DFT results

Formula	Space group	System	Method	Remark	Result
alpha-stannous oxide	P4/nmm	In–Y complex ($\mathrm{In_{Sn}}$–$\mathrm{Y_{Sn}}$), charge 0, atom: Y with 4 O at 2.21 to 2.22 Å, part of the defect	r2SCAN ΔSCF	such values missed their lab check, which had only other elements	initial-state contribution to the Y 3d core-level shift relative to substitutional Y on the Sn site in charge state +1 -0.26 eV
cubic calcium fluoride	-	Y–vacancy complex ($\mathrm{Y_{Ca}}$–$\mathrm{V_{F}}$), charge 0, atom: Y with 7 F at 2.29 to 2.50 Å, part of the defect	r2SCAN ΔSCF	such values missed their lab check, which had only other elements	initial-state contribution to the Y 3d core-level shift relative to substitutional Y on the Ca site in charge state +1 -1.25 eV